hexagonal ZrB$_{2}$ (space group No. 191), vacancy-mediated migration of iridium, replacing zirconium, with a zirconium-site vacancy as its partner | PBEsol on r²SCAN geometries (remark: not checked against measurements; may not be converged with the cell's size) | solute–vacancy binding enthalpy at 0 K (positive when the pair is bound): 0.76 eV
cubic HfC (space group No. 225), vacancy-mediated migration of titanium, replacing hafnium, with a hafnium-site vacancy as its partner | RPBE on r²SCAN geometries (remark: not checked against measurements) | solute–vacancy binding enthalpy at 0 K (positive when the pair is bound): 0.59 eV
cubic RuTi (space group No. 221), vacancy-mediated migration of silver, replacing titanium, with a titanium-site vacancy as its partner | optB86b-vdW on r²SCAN geometries (remark: not checked against measurements; may not be converged with the cell's size) | solute–vacancy binding enthalpy at 0 K (positive when the pair is bound): -0.44 eV
ZrC (space group Fm-3m), Mg migration by the vacancy mechanism, on Zr's site, paired with a vacancy of Zr | optB86b-vdW on r²SCAN geometries (remark: not checked against measurements) | solute–vacancy binding enthalpy at 0 K (positive when the pair is bound): 2.08 eV
tetragonal Ru$_{2}$Al$_{3}$ (space group No. 139), vacancy-mediated migration of copper, replacing ruthenium, with a ruthenium-site vacancy as its partner | RPBE on r²SCAN geometries (remark: not checked against measurements) | solute–vacancy binding enthalpy at 0 K (positive when the pair is bound): 0.31 eV
hexagonal MoC (space group No. 187), vacancy-mediated migration of zinc, replacing molybdenum, with a molybdenum-site vacancy as its partner | optB86b-vdW on r²SCAN geometries (remark: not checked against measurements; the host rearranges differently round the pair and the lone vacancy) | solute–vacancy binding enthalpy at 0 K (positive when the pair is bound): 0.56 eV
cubic ScAl (space group No. 221), vacancy-mediated migration of silver, replacing aluminum, with an aluminum-site vacancy as its partner | r2SCAN (remark: not checked against measurements) | solute–vacancy binding enthalpy at 0 K (positive when the pair is bound): -0.02 eV
trigonal W$_{2}$C (space group No. 162), vacancy-mediated migration of germanium, replacing tungsten, with a tungsten-site vacancy as its partner | r2SCAN (remark: not checked against measurements) | solute–vacancy binding enthalpy at 0 K (positive when the pair is bound): 1.53 eV